Computed values

Task: estimate the r2SCAN+U result for NbMoO4 (P21212).
Answer: volume 11.8 Å³ per atom

Task: estimate the r2SCAN result for tetragonal cesium barium phosphide Cs4BaP (P4/nmm, No. 129).
Answer: volume 79.6 Å³ per atom